{"compound": "CdZn3Se3Te", "space_group": "Pmm2", "method": "PBE", "E_form [eV per atom]": -0.61}
{"compound": "CrMoN2", "space_group": "Pmm2", "method": "PBE", "volume per atom [A^3/atom]": 9.2}
{"compound": "Ge15Si", "space_group": "P3m1", "system": "+2.4% biaxial strain in the (0001) plane", "method": "SCAN", "remark": "doubtful", "elastic strain energy [meV atom⁻¹]": 14.12}
{"compound": "δ-HAlO2", "space_group": "#58", "method": "PBE", "total energy with respect to the Pa-3 structure [meV atom⁻¹]": -138.6}